Compound & Case & Functional & Remark & Result \\
\hline
stack of 6 MoS2 monolayers in AbA/BcB/AbA/BcB/CaC/BcB order from the bottom & stacking order: bottom → top, anions: uppercase & rev-vdW-DF2 with spin-orbit coupling & not checked against measurements & Ev(Γ) vs. top-surface vacuum level -5.504 eV; share of the VBM partial charge density in layer 1 from the bottom 1 %; share of the VBM partial charge density in layer 2 from the bottom 6 %; share of the VBM partial charge density in layer 3 from the bottom 14 %; share of the VBM partial charge density in layer 4 from the bottom 33 %; share of the VBM partial charge density in layer 5 from the bottom 38 % \\
vdW bilayer of In2S3 with α-In2Se3-type layers stacked AbBcA BaCcB and their four-coordinate sides pointing away from each other & under 2 GPa of vertical compressive stress, atomic planes lettered upward, capitals mark anions & rev-vdW-DF2 & not checked against measurements; a layer's own planes slip at some shifts, so it may keep its form only by symmetry & valence band maximum with respect to the top-surface vacuum level -5.431 eV; conduction band edge with respect to the vacuum level above the slab -4.722 eV \\
a bilayer of H-MoSTe (Te-Mo-S from the bottom) on H-MoSTe (S-Mo-Te from the bottom) in AbA BcB stacking & sites lettered from the bottom, anions in capitals & rev-vdW-DF2 with spin-orbit coupling & not checked against measurements & Ev(Γ) vs. top-surface vacuum level -6.107 eV; share of the VBM partial charge density in layer 1 from the bottom 39 %; share of the VBM partial charge density in layer 2 from the bottom 61 %; CB edge position (0.59 of the way from the zone centre to K) vs. top vacuum level -5.186 eV; wavefunction weight on layer 1 from the bottom at the conduction band edge Ec 58 %; wavefunction weight on layer 2 from the bottom at the conduction band edge Ec 42 % \\
monolayer boron phosphide on a polar monolayer of α-In2Se3-type Ga2S3 & 2×2 on √3×√3 cells, rotated by 30°, the polar layer strained to fit, the polar layer's dipole towards boron phosphide, which lies on its fourfold side & rev-vdW-DF2 & not checked against measurements & valence band maximum with respect to the top-surface vacuum level -5.316 eV; conduction band edge with respect to the vacuum level above the slab -4.407 eV \\
AP-bilayer AlS of the GaSe type in AbbA BaaB stacking & stacking order: bottom → top, anions: uppercase & rev-vdW-DF2 & not checked against measurements & valence band maximum with respect to the top-surface vacuum level -6.213 eV; conduction band edge with respect to the vacuum level above the slab -4.420 eV \\
bilayer of α-In2Se3-type Al2Se3 (fourfold side down) in AbBcA CbBaC stacking & stacking order: bottom → top, anions: uppercase & HSE06 on r2SCAN+rVV10 geometries & not checked against measurements & VBM energy at 0.24 of the Γ→M path referenced to the vacuum level above -7.110 eV; share of the VBM partial charge density in layer 1 from the bottom 0.00 %; share of the VBM partial charge density in layer 2 from the bottom 100 %; M-point conduction-band minimum (CBM) measured from the upper-surface vacuum level -6.678 eV; wavefunction weight on layer 1 from the bottom at the conduction band edge Ec 100 %; wavefunction weight on layer 2 from the bottom at the conduction band edge Ec 0.00 % \\
parallel two-layer stack with GaSe (AbbA sites) below and MgBr2 (CaB sites) above & stacking listed bottom to top, anions in uppercase, layers strained to a common in-plane lattice constant & rev-vdW-DF2 & not checked against measurements & valence band maximum with respect to the top-surface vacuum level -5.824 eV; conduction band edge with respect to the vacuum level above the slab -4.069 eV \\
a bilayer of ZrSSe (Se-Zr-S from the bottom) on SnS2 in AbC AbC stacking & sites lettered from the bottom, anions in capitals, strained to a common lattice & HSE06 on r2SCAN+rVV10 geometries & not checked against measurements & Ev(Γ) vs. top-surface vacuum level -6.361 eV; share of the VBM partial charge density in layer 1 from the bottom 0.00 %; share of the VBM partial charge density in layer 2 from the bottom 100 %; M-point conduction-band minimum (CBM) measured from the upper-surface vacuum level -5.106 eV; wavefunction weight on layer 1 from the bottom at the conduction band edge Ec 31 %; wavefunction weight on layer 2 from the bottom at the conduction band edge Ec 69 % \\
AbC BcA-stacked parallel MgCl2-on-ZrS2 heterobilayer & stacking listed bottom to top, anions in uppercase, layers strained to a common in-plane lattice constant & rev-vdW-DF2 with spin-orbit coupling & not checked against measurements & Ev(Γ) vs. top-surface vacuum level -6.467 eV; share of the VBM partial charge density in layer 1 from the bottom 100 %; share of the VBM partial charge density in layer 2 from the bottom 0.00 %; M-point conduction-band minimum (CBM) measured from the upper-surface vacuum level -5.433 eV; wavefunction weight on layer 1 from the bottom at the conduction band edge Ec 100 %; wavefunction weight on layer 2 from the bottom at the conduction band edge Ec 0.00 % \\
Janus WSSe homobilayer with atomic sequence S-W-Se-Se-W-S and stacking sequence AbA BcB from bottom to top & under -4% biaxial strain, stacking listed bottom to top, anions in uppercase & r2SCAN+rVV10 & not checked against measurements & VBM at K relative to the vacuum level above -5.902 eV; share of the VBM partial charge density in layer 1 from the bottom 1 %; share of the VBM partial charge density in layer 2 from the bottom 99 %; CB edge position (0.53 of the way from the zone centre to K) vs. top vacuum level -4.338 eV; wavefunction weight on layer 1 from the bottom at the conduction band edge Ec 54 %; wavefunction weight on layer 2 from the bottom at the conduction band edge Ec 46 % \\
CuInP2S6-type monolayer of CuSbP2Se6 & up-polarized, optimized from a polar initial structure & r²SCAN & not checked against measurements & valence band maximum with respect to the top-surface vacuum level -5.479 eV; conduction band edge with respect to the vacuum level above the slab -3.969 eV \\
monolayer TaOClI in the NbOI2 structure with alternating Cl and I bridges and metal–metal dimers across the Cl bridges & structure relaxed starting from a polar configuration & HSE06 on r2SCAN+rVV10 geometries & not checked against measurements; it has no polar well & valence band maximum relative to the vacuum above (at X) -6.171 eV; CBM energy at the Y point referenced to the top-surface vacuum level -4.400 eV \\
an antiparallel bilayer of GaSe-type AlS on PtS2 in AbC AccA stacking & sites lettered from the bottom, anions in capitals, strained to a common lattice & rev-vdW-DF2 with spin-orbit coupling & not checked against measurements & valence-band maximum (VBM) energy referenced to the upper vacuum level, at a fraction 0.30 of the path from Γ to K -5.969 eV; share of the VBM partial charge density in layer 1 from the bottom 71 %; share of the VBM partial charge density in layer 2 from the bottom 29 %; EC − E_vac (vacuum above, CBM at k = Γ + 0.46(M − Γ)) -4.531 eV; wavefunction weight on layer 1 from the bottom at the conduction band edge Ec 97 %; wavefunction weight on layer 2 from the bottom at the conduction band edge Ec 3 % \\
bilayer of HfSSe (S-Hf-Se from the bottom) on HfSSe (Se-Hf-S from the bottom) in AcB AcB stacking & stacking order: bottom → top, anions: uppercase & HSE06 on r2SCAN+rVV10 geometries & not checked against measurements & Ev(Γ) vs. top-surface vacuum level -6.355 eV; share of the VBM partial charge density in layer 1 from the bottom 50 %; share of the VBM partial charge density in layer 2 from the bottom 50 %; M-point conduction-band minimum (CBM) measured from the upper-surface vacuum level -4.878 eV; wavefunction weight on layer 1 from the bottom at the conduction band edge Ec 50 %; wavefunction weight on layer 2 from the bottom at the conduction band edge Ec 50 % \\
CuInP2S6-type monolayer of CuYP2Se6 & up-polarized, optimized from a polar initial structure & r²SCAN & not checked against measurements; another form is lower than the polar one & valence band maximum with respect to the top-surface vacuum level -5.797 eV; conduction band edge with respect to the vacuum level above the slab -4.031 eV \\
parallel-aligned van der Waals bilayer of MoSi2N4 with an AbBcBbA bottom layer and a BcCaCcB top layer & under 8 GPa of vertical compressive stress, atomic planes lettered upward, capitals mark anions & rev-vdW-DF2 & not checked against measurements & valence band maximum with respect to the top-surface vacuum level -5.011 eV; conduction band edge with respect to the vacuum level above the slab -3.759 eV \\
3-layer stack of α-In2Se3-type Ga2Se3 (fourfold side down) in AbBcA BaAcB AbBcA stacking & stacking order: bottom → top, anions: uppercase & r2SCAN+rVV10 & not checked against measurements; rough, as the gap is nearly or fully closed & VBM energy at 0.32 of the Γ→M path referenced to the vacuum level above -6.375 eV; share of the VBM partial charge density in layer 1 from the bottom 0.00 %; share of the VBM partial charge density in layer 2 from the bottom 0.00 %; share of the VBM partial charge density in layer 3 from the bottom 100 %; M-point conduction-band minimum (CBM) measured from the upper-surface vacuum level -6.354 eV; wavefunction weight on layer 1 from the bottom at the conduction band edge Ec 95 % \\